DFT results

Q: What does r2SCAN ΔSCF give for a lanthanum atom occupying a zirconium lattice site neighboring a tantalum atom occupying a zirconium lattice site (LaZr–TaZr) in monoclinic ZrO₂ (charge 0, atom: Ta with 7 O at 1.94 to 2.24 Å, part of the defect) (remark: such values missed their lab check, which had only other elements; the frozen core may make Ta's shifts 10 to 20% too large)?
A: The Ta 4f core-level binding energy shift relative to substitutional Ta on the Zr site in charge state +1 is -0.31 eV, the initial-state component of the Ta 4f XPS chemical shift, referenced to tantalum substituting for zirconium in the +1 charge state is -0.31 eV and the core-hole screening contribution to the Ta 4f binding-energy shift with respect to substitutional Ta_Zr with charge +1 is 0.00 eV.